With mTASK, we obtain for rhombohedral HfS2 [R-3m, no. 166] a computed energy band gap of 2.0 eV. Measurements on HfS2 (C6) find a band gap of 1.96 eV (indirect).
Calculations on tetragonal Ta8Sb [I4/mmm, no. 139] with MS-B86bl yield a D(E) averaged from about 0.2 eV below to about 0.2 eV above EF of 0.968 states/eV per atom.
Calculations on triclinic ReTe2Cl12 [P-1, no. 2] (ε_[001] = -1.2%, uniaxial) with B1WC yield a highest spin magnetic moment among all atomic sites of 2.404 μ_B.
Calculations on trigonal LaHBrI [P-3m1, no. 164] (in the unit cell of YHBrI) with GW (G0W0 from HSE06) yield a computed direct band gap of 4.905 eV.
Calculations on chalcopyrite CuAlS2 (under biaxial strain of -0.5% in the (001) plane) with hybrid DFT (HSE06) yield an average electron effective mass of 0.23 m_0. As measured, unstrained CuAlS2 (I-42d) has an electron mass of 0.12 m_e (single crystal, exciton reflectivity analysis).
Calculations on Zr2GeC MAX phase [P63/mmc, no. 194] with DFT (r2SCAN) yield a D(E) averaged from about 0.2 eV below to about 0.2 eV above EF of 0.361 states/eV per atom, a shear modulus (VRH average) of 91.72 GPa, a VRH-averaged elastic modulus E of 229.2 GPa, a C11 of 263.0 GPa, a C12 of 83.65 GPa and a C13 of 103.0 GPa.
With DFT (LDA), we obtain for triclinic C16H22Br6F2N2Sn [P-1, no. 2] (remark: doubtful) a hole effective mass mh* harmonically averaged over directions of 3.875 m_0.
With GW (G0W0 from r2SCAN), we obtain for TiSi3O8 [Cmmm] a computed direct band gap of 4.212 eV.